Computed values

[r2SCAN+rVV10] pristine (001) facet of m-HfO2, Si atom (bonded to 3 H and Si) of intact adsorbed Si2H6, surface concentration Γ = 0.95 nm⁻² (remark: the surface is metastable, as it has a lower form; at best metastable, as a reacted form is lower; a bond of the surface opens): Si-H bond distance = 1.48 Å, Si–Si bond length = 2.33 Å, Δz above the uppermost heavy atom of the adsorbate-free surface = 3.2 Å